{"compound": "trigonal NbV5", "space_group": "P-3m1", "system": "(10-10) facet, 7.4 Å slab", "method": "SOGGA", "remark": "doubtful: it includes the strain energy of another functional's geometry", "surface energy [J/m²]": 2.96}
{"compound": "hexagonal FeZn2Al6", "space_group": "P-62m", "system": "neutral zinc vacancy defect, 27-atom simulation cell, with respect to the elemental phases", "method": "r2SCAN meta-GGA", "defect formation energy [eV]": 1.11}